DFT results

[MACE-MPA-0 (machine-learned potential)] Hf2N5Ti2V (R-3m, rhombohedral): ΔEf = -1.63 eV per atom
[hybrid DFT (HSE06)] AlRu4TaTi2 (R3m, rhombohedral), Sc_Ta defect, 1 in 4: DOS near EF (about ±0.4 eV) = 0.270 states/eV per atom
[DFT (PBEsol)] FeK3O2 (P4_12_12, tetragonal), S_O defect, 1 in 8: lattice parameter along the a axis = 6.138 Å, lattice constant c = 14.55 Å, ⟨dNN⟩ at the dopant site = 2.121 Å, atomic volume change ΔΩ/Ω0 = 4.828 %
[SOGGA] I5In2Tl3 (C2/m, monoclinic): calculated maximum bandgap in the neighbourhood of the Fermi energy = 1.541 eV, calculated gap between the highest occupied and lowest unoccupied levels = 1.541 eV